Task: estimate the r²SCAN result for cubic HfF [Pm-3m] (remark: the magnetic order is undecided).
Answer: largest atomic magnetic moment 0.04 Bohr magnetons, volume magnetization μ0M 0.05 T and magnitude of the spin polarization at the Fermi level 57 %

Q: What does r2SCAN+rVV10 give for tetragonal AgGeSb2 [I-42d]?
A: The magnetic moment per atom is 0.00 μB per atom.

Q: What does diffusion Monte Carlo on cohesion (with LDA's fixed nodes) give for SrCa4O5 [I4/m]?
A: The E_coh (DMC) is 5.42 eV/atom.

Q: What does r2SCAN+U+rVV10 give for monoclinic Cu2CoSbO5 [C2/m]?
A: The density is 5.93 g/cc and the decomposition energy ΔEd (compound minus competing phases) is 88 meV/atom.

Q: What does r²SCAN give for hexagonal YMgCu4 [P63mc]?
A: The bulk modulus B is 102 GPa.

Task: estimate the r²SCAN result for tetragonal YMo2N3 [I-4m2].
Answer: heat of formation -0.82 eV/atom

Q: What does r²SCAN give for orthorhombic CaSc2S4 [Pnma]?
A: The heat of formation is -2.28 eV/atom.

Task: estimate the r²SCAN result for rhombohedral HfTa2W3 [R3m].
Answer: volume 18.1 Å^3/atom

Q: What does r2SCAN+rVV10 give for trigonal Na2MgSc2Te5 [P3m1]?
A: The magnetic moment per atom is 0.00 μB per atom.

Task: estimate the r²SCAN result for trigonal Sc2IrO6 [P-31m].
Answer: heat of formation -2.32 eV/atom

Task: estimate the r²SCAN result for orthorhombic Ba2CaMnSe4 [Cmc21].
Answer: magnetic moment per atom 0.00 μB per atom

Task: estimate the r²SCAN result for a (10-14)-oriented surface of rhombohedral Zn2AuInO4 [R3m] (remark: may be polar).
Answer: surface energy σ 1.21 J m-2

Q: What does HSE06+D3 give for monoclinic (H3O)Fe2O(AsF5)(AsF6)3F2 [C2/m]?
A: The magnetic moment per atom is 0.00 μB per atom.

Q: What does r2SCAN+rVV10 give for the (0001) surface of Li3CaCuTe3 [R3m]?
A: The surface energy σ is 0.33 J m-2.

Q: What does r2SCAN+rVV10 give for triclinic Ga2TaSe5 [P1]?
A: The heat of formation is -0.74 eV/atom.

When YVO4 (I41/amd) is measured, the density is 4.22 g/cm³ (298 K).
Task: estimate the r²SCAN result for monoclinic YVO4 [P21/c].
Answer: density 4.55 g/cc and E_coh 6.57 eV/atom

Q: What does r2SCAN+rVV10 give for Y2TaTe5 [P312]?
A: The heat of formation is -1.15 eV/atom.

Q: What does HSE give for orthorhombic FeF3 [Pmma]?
A: The calculated band gap is 4.98 eV.

Task: estimate the r²SCAN result for orthorhombic Os3TaO8 [Immm].
Answer: heat of formation -1.53 eV/atom

Task: estimate the r²SCAN result for MgCoAlGeO6 [R-3].
Answer: heat of formation -2.26 eV/atom

Q: What does r2SCAN+U give for AlVSiBO6 [P21/c]?
A: The heat of formation is -2.85 eV/atom.

Q: What does HSE06+D3 give for trigonal Mg3Ge2O5(OH)4 [P31m]?
A: The volume is 10.2 Å^3/atom.

Task: estimate the r2SCAN+rVV10 result for trigonal CSb3 [P-3m1].
Answer: magnetic moment per atom 0.00 μB per atom

Q: What does r²SCAN give for tetragonal Mo3Fe10Al20Si6 [I4/mmm]?
A: The magnetic moment per atom is 0.00 μB per atom.

Task: estimate the r²SCAN result for hexagonal Ba3TiN3 [P63/m].
Answer: largest atomic magnetic moment 0.29 Bohr magnetons, volume magnetization μ0M 0.00 T and E(lowest non-FM order) − E(FM) -14 meV per magnetic atom

Task: estimate the r²SCAN result for hexagonal CmCo3B2 [P6/mmm].
Answer: density 11.26 g/cc, decomposition energy ΔEd (compound minus competing phases) 33 meV/atom, E_coh 5.39 eV/atom and density of states at the Fermi level 0.33 per eV per atom

Q: What does r2SCAN+rVV10 give for rhombohedral VMn2Bi3 [R-3c]?
A: The heat of formation is 0.00 eV/atom.

Task: estimate the r²SCAN result for WIr3Si4 [P21/m].
Answer: heat of formation -0.59 eV/atom

Q: What does r²SCAN give for tetragonal Cr8FeSi3 [P42/mmc]?
A: The density is 6.83 g/cc, the decomposition energy ΔEd (compound minus competing phases) is 52 meV/atom, the E_coh is 4.00 eV/atom and the density of states at the Fermi level is 0.74 per eV per atom.

Q: What does r²SCAN give for kaliochalcite (KCu2H3S2O10)?
A: The magnetic moment per atom is 0.00 μB per atom.

Task: estimate the r²SCAN result for monoclinic Hf3ZrCrFeAl6 [Pm].
Answer: G 97 GPa and E-modulus 232 GPa

Q: What does r²SCAN give for BaRh2O4 [Fd-3m]?
A: The magnetic moment per atom is 0.00 μB per atom.